- orthorhombic Hg3SSeTe (Imm2): Stillinger-Weber (force field) lowest ω_opt(Γ) (< 0 if imaginary) 49.52 cm⁻¹
- cubic CoAl (Pm-3m), on the lattice of RuAl: AM05 net magnetic moment μ 0.00 μB/atom
- orthorhombic TiVO4 (Cmmm): GGA-PBEsol N(E) within ~0.2 eV of EF 0.461 states/eV per atom, spin polarisation of the electronic states near the Fermi level 97.34 %, maximum local spin moment 0.734 μ_B
- orthorhombic RuCoGeSi (Pmn2_1): SevenNet-0 (machine-learned potential) Voigt–Reuss–Hill shear modulus 49.59 GPa, Hill-averaged Young's modulus 134.3 GPa, Poisson's ratio (Voigt–Reuss–Hill average) 0.355, longitudinal sound speed in the polycrystalline material 5.237 km s⁻¹, polycrystalline shear wave velocity 2.485 km s⁻¹, θD from the mean sound velocity 349.7 K
- monoclinic K2Co2Ta4O13 (C2/m): PBE+U lattice constant a 16.40 Å, cell length b 3.894 Å, unit-cell parameter c 9.559 Å, conventional unit-cell parameter β 99.60 deg
- rhombohedral Sc2Ge3Te6 (R3m): rev-vdW-DF2 heat of formation -0.59 eV atom⁻¹
- tetragonal HfSnSi2O8 (I-4m2): MACE-MPA-0 (machine-learned potential) single-crystal elastic constant C44 85.31 GPa
- rhombohedral CoFe (R-3m): GGA-PBEsol D_calc 8.845 g/cc, nearest-neighbor distance averaged over all atoms 2.473 Å, lattice constant a 2.485 Å, unit-cell parameter c 12.09 Å, average Co-site bond length (12 nearest neighbors) 2.479 Å; vs observed: CoFe (phase not stated): density = 8.3 g/cm³ (Permendur, nominal 50% Co)